{"formula": "the gas-phase dissociative ionization e⁻ + Sn(CH2tBu)Cl3 → SnCl3 + CH2tBu⁺ (rearranged) + 2 e⁻", "xc": "PBE0-D3(BJ)//ωB97X-D3(BJ)", "remark": "not checked against measurements", "thermochemical threshold energy at 0 K [eV]": 9.19}
{"formula": "the gas-phase dissociative electron attachment e⁻ + GaH2Cl → GaHCl⁻ + H", "xc": "r2SCAN-D4//ωB97X-D3(BJ)", "remark": "not checked against measurements", "thermochemical threshold energy at 0 K [eV]": 1.36}
{"formula": "the gas-phase dissociative ionization e⁻ + GeCl4(py) → GeCl4⁺ + pyridine + 2 e⁻", "case": "py: pyridine", "xc": "PBE0-D3(BJ)//ωB97X-D3(BJ)", "remark": "not checked against measurements", "thermochemical threshold energy at 0 K [eV]": 11.32}
{"formula": "the gas-phase dissociative ionization e⁻ + Ge(CH2Ph)Cl3 → GeCl3 + CH2Ph⁺ + 2 e⁻", "xc": "PBE0-D3(BJ)//ωB97X-D3(BJ)", "remark": "not checked against measurements", "thermochemical threshold energy at 0 K [eV]": 10.01}
{"formula": "AsH3⁺ + GaCl3 + 2e⁻ fragmentation channel of gas-phase GaCl3(AsH3) under electron impact", "xc": "PBE0-D3(BJ)//ωB97X-D3(BJ)", "remark": "not checked against measurements", "thermochemical threshold energy at 0 K [eV]": 10.29}
{"formula": "gas-phase dissociative ionization e⁻ + CoCp(CO)2 → Co(CO)2⁺ + Cp + 2 e⁻", "xc": "r2SCAN-D4//ωB97X-D3(BJ)", "remark": "not checked against measurements", "thermochemical threshold energy at 0 K [eV]": 11.12}
{"formula": "gas-phase ion-pair formation e⁻ + FeMe → Fe⁺ + CH3⁻ + e⁻", "xc": "r2SCAN-D4//ωB97X-D3(BJ)", "remark": "not checked against measurements; a ground state's spin is unsure", "thermochemical threshold energy at 0 K [eV]": 9.98}
{"formula": "gas-phase negative ion formation via e⁻ + SiF3I → SiF3 + I⁻", "xc": "PBE0-D3(BJ)//ωB97X-D3(BJ)", "remark": "not checked against measurements", "thermochemical threshold energy at 0 K [eV]": 0.37}
{"formula": "gas-phase electron-impact dissociative ionization PI + e⁻ → P⁺ + I + 2e⁻", "xc": "PBE0-D3(BJ)//ωB97X-D3(BJ)", "remark": "not checked against measurements", "thermochemical threshold energy at 0 K [eV]": 12.85}
{"formula": "the gas-phase dissociative ionization e⁻ + GeH2(vinyl) → GeH(vinyl) + H⁺ + 2 e⁻", "xc": "r2SCAN-D4//ωB97X-D3(BJ)", "remark": "not checked against measurements", "thermochemical threshold energy at 0 K [eV]": 16.09}
{"formula": "the gas-phase ion-pair formation e⁻ + PhOMe → Ph⁻ + OCH3⁺ (rearranged) + e⁻", "case": "parent molecule: anisole", "xc": "r2SCAN-D4//ωB97X-D3(BJ)", "remark": "not checked against measurements", "thermochemical threshold energy at 0 K [eV]": 10.57}
{"formula": "the gas-phase dissociative electron attachment e⁻ + GeMe3I → GeMe2I⁻ + CH3", "xc": "PBE0-D3(BJ)//ωB97X-D3(BJ)", "remark": "not checked against measurements", "thermochemical threshold energy at 0 K [eV]": 1.13}
{"formula": "the gas-phase dissociative ionization e⁻ + Ge(tBu)Cl3 → Ge(tBu)Cl2 + Cl⁺ + 2 e⁻", "xc": "PBE0-D3(BJ)//ωB97X-D3(BJ)", "remark": "not checked against measurements", "thermochemical threshold energy at 0 K [eV]": 16.92}
{"formula": "the gas-phase dissociative ionization e⁻ + Mo(OMe)4 → Mo(OMe)3⁺ + OCH3 + 2 e⁻", "xc": "r2SCAN-D4//ωB97X-D3(BJ)", "remark": "not checked against measurements; a ground state's spin is unsure", "thermochemical threshold energy at 0 K [eV]": 9.59}
{"formula": "the gas-phase dissociative ionization e⁻ + SnHI2 → SnHI + I⁺ + 2 e⁻", "xc": "CCSD(T)//ωB97X-D3(BJ)", "remark": "not checked against measurements", "thermochemical threshold energy at 0 K [eV]": 11.54}
{"formula": "the gas-phase dissociative electron attachment e⁻ + Ni(OAc)2 → Ni(OAc)⁻ + OAc", "xc": "r2SCAN-D4//ωB97X-D3(BJ)", "remark": "not checked against measurements; a ground state's spin is unsure", "thermochemical threshold energy at 0 K [eV]": 3.24}